First-principles data

When the (0001) surface of Au10Ga2Al33N35 in P3m1 is calculated with r²SCAN, the surface formation energy is 0.85 J m⁻². When K3GaO3 in P63/m is calculated with HSE06, the volume per atom is 20.5 Å³/atom.